DFT results

| crystal | space group | case | theory | result |
|---|---|---|---|---|
| rhombohedral SnPt₃Ca₂ | R3̄m, #166 | - | PBEsol | lowest optical-branch frequency at the BZ center (negative for an imaginary mode) 65.74 cm-1; phonon-limited basal-plane resistivity at 300 K 24.61 micro-ohm cm; c-axis ρe-ph at 300 K 8.818 micro-ohm cm; total EPC strength λ 0.329; electron mean free path λ (300 K) 8.809 nm |
| orthorhombic Cd₂Hg₂SnS₅ | Imm2, #44 | - | HSE06 | lowest optical-branch frequency at the BZ center (negative for an imaginary mode) -42.62 cm-1 |
| ReNiPdSe6 | P312 | - | r2SCAN+rVV10 | lowest optical-branch frequency at the BZ center (negative for an imaginary mode) -70.88 cm-1 |
| RbIrS2 | P-3m1 | - | LDA | lowest optical-branch frequency at the BZ center (negative for an imaginary mode) 75.10 cm-1 |
| Zr4GeC2S | P-6m2 | - | PBEsol | lowest optical-branch frequency at the BZ center (negative for an imaginary mode) 93.08 cm-1; phonon-limited basal-plane resistivity at 300 K 41.42 micro-ohm cm; c-axis ρe-ph at 300 K 62.06 micro-ohm cm; total EPC strength λ 0.674; electron mean free path λ (300 K) 4.981 nm |
| Hf2TaNbGe2 | P-4m2 | - | PBEsol | lowest optical-branch frequency at the BZ center (negative for an imaginary mode) 92.39 cm-1; phonon-limited basal-plane resistivity at 300 K 13.86 micro-ohm cm; c-axis ρe-ph at 300 K 37.54 micro-ohm cm; total EPC strength λ 0.244; electron mean free path λ (300 K) 11.43 nm |
| orthorhombic ZrGe (zirconium monogermanide) | Cmcm, #63 | - | PBEsol | lowest optical-branch frequency at the BZ center (negative for an imaginary mode) 102.6 cm-1 |
| Pt2Ag2Zn | I4/mmm | - | LDA | lowest optical-branch frequency at the BZ center (negative for an imaginary mode) 70.07 cm-1 |
| tetragonal MnCuGdGe₂ | I4̄m2, #119 | ε_biax = -3.6% in the (100) plane | HISS | lowest optical-branch frequency at the BZ center (negative for an imaginary mode) 86.87 cm-1 |
| orthorhombic ordered In₀.₂₅Ga₀.₇₅As | Pmm2, #25 | ε_biax = +1% in the (010) plane | PBEsol | lowest optical-branch frequency at the BZ center (negative for an imaginary mode) 54.41 cm-1 |
| monoclinic TlRbCs₂F₄ | P2/m, #10 | - | vdW-DF2 | lowest optical-branch frequency at the BZ center (negative for an imaginary mode) 18.51 cm-1 |
| TaC | Cmcm | on the lattice of TaB | HSE06 | lowest optical-branch frequency at the BZ center (negative for an imaginary mode) -107.3 cm-1 |
| orthorhombic Zn₃S₂Se | Cmc2₁, #36 | - | PBEsol | lowest optical-branch frequency at the BZ center (negative for an imaginary mode) 61.76 cm-1; isotropic average of the lattice thermal conductivity tensor at 300 K 18.41 W m⁻¹ K⁻¹; isotropic average of the lattice thermal conductivity tensor at 300 K in the absence of isotopic disorder 19.52 W m⁻¹ K⁻¹ |
| tetragonal BiZnCa | I4/mmm, #139 | - | PBEsol | lowest optical-branch frequency at the BZ center (negative for an imaginary mode) -48.32 cm-1 |
| rhombohedral GaCdAsSe | R3m, #160 | - | LDA | lowest optical-branch frequency at the BZ center (negative for an imaginary mode) 44.99 cm-1 |
| Na2PtO2 | P-3m1 | on the lattice of Na2NiO2 | PBEsol | lowest optical-branch frequency at the BZ center (negative for an imaginary mode) -291.8 cm-1 |
| triclinic SnB₂ZrS₃O₃ | P1, #1 | - | HSE06 | lowest optical-branch frequency at the BZ center (negative for an imaginary mode) 58.36 cm-1 |
| rhombohedral AuV₂C | R3̄m, #166 | - | PBEsol | lowest optical-branch frequency at the BZ center (negative for an imaginary mode) 80.67 cm-1; phonon-limited basal-plane resistivity at 300 K 11.92 micro-ohm cm; c-axis ρe-ph at 300 K 21.30 micro-ohm cm; total EPC strength λ 0.249; electron mean free path λ (300 K) 8.712 nm |
| trigonal Mg₂Ag₂Sr₃P₄ | P3̄m1, #164 | ε_biax = +1% in the (101̄0) plane | PET-OMAD-S (machine-learned potential) | lowest optical-branch frequency at the BZ center (negative for an imaginary mode) 54.11 cm-1 |
| tetragonal InPtMg | I4mm, #107 | - | SevenNet-l3i5 (machine-learned potential) | lowest optical-branch frequency at the BZ center (negative for an imaginary mode) 109.7 cm-1 |
| monoclinic AuCu₅ | C2/m, #12 | - | PBEsol | lowest optical-branch frequency at the BZ center (negative for an imaginary mode) 93.04 cm-1 |
| RbOsF6 | R-3m | on the lattice of CsOsF6 | PBEsol | lowest optical-branch frequency at the BZ center (negative for an imaginary mode) 22.21 cm-1 |
| tetragonal La₂MgSiO₆ | I4/m, #87 | - | MACE-MPA-0 (machine-learned potential) | lowest optical-branch frequency at the BZ center (negative for an imaginary mode) -59.96 cm-1 |
| tetragonal Zn₂CuMgSe₄ | I4̄2m, #121 | - | PBEsol | lowest optical-branch frequency at the BZ center (negative for an imaginary mode) 68.56 cm-1 |